First-principles data

* orthorhombic GeNi, temperature: 1100: PET-MAD difference between the largest and the smallest expansion along the cell's axes, from 300 K to 1100 K, in dynamics under a universal potential 17.1 10⁻⁶/K